a-Al2O3 with a surface fluorine concentration of 7.2 at./nm², etch step *AlF + HCl(g) → *AlF-Cl + H (on 1 O) (HCl splitting its H-Cl bond), at a site with one Al that starts bonded to F at 1.78, O at 1.80, O at 1.88, O at 1.88 and O at 1.88 Å, 1.11 nm² cell / r²SCAN+rVV10 (remark: a surface atom is also pulled from its site; one patch of a glass that a learned potential made; one site of one small amorphous model; the surface is metastable, as it has a lower form) / interatomic distance between the newly bonded Al and Cl atoms in the product: 2.08 Å